α-cristobalite SiO2(101) with 4.9 single silanols per nm², C atom (in C12H15Hf; bonded to H, 2 C and Hf; one of 8 alike) of the adsorbed product of the step O-Hf(MeCp)2(OMe)* → O-HfH(MeCp)2* + H2C=O (earlier: Hf(MeCp)2Me(OMe) binds at O-H and loses Me as CH4), coverage 0.61 per nm² by r²SCAN ΔSCF on r²SCAN+rVV10 geometries (remark: not checked against measurements; the product may have lower forms) -> core-level C 1s binding-energy shift (relative to C bonded to H, 2 C and Hf in gaseous Hf(MeCp)2Me(OMe), 1.42, 1.42 and 2.50 Å from its heavy neighbours) 0.45 eV, initial-state part of the C 1s shift (relative to C bonded to H, 2 C and Hf in gaseous Hf(MeCp)2Me(OMe), 1.42, 1.42 and 2.50 Å from its heavy neighbours) 0.93 eV, final-state (screening) part of the C 1s shift (relative to C bonded to H, 2 C and Hf in gaseous Hf(MeCp)2Me(OMe), 1.42, 1.42 and 2.50 Å from its heavy neighbours) -0.48 eV